First-principles data

Calculations on magnesium tantalate (space group Imm2) with r²SCAN yield an E_f of -3.05 eV/atom. With r²SCAN+SOC, we obtain for Ti2AlC (space group R3m) (remark: doubtful: it includes the strain energy of another functional's geometry) an E_f of -0.80 eV/atom.